crystal & symmetry & system & theory & remark & maximum host-atom displacement Δr$_{max}$ [Å] \\
\hline
MoS$_{7}$SeTa$_{3}$ & R3m & neutral Mo interstitial (Mo$_{\mathrm{i}}$), 36-atom simulation cell & rVV10 & doubtful: the cells may differ in a second way, such as a distortion that only some of them made, so their differences needn't come from the stated change & 3.319 \\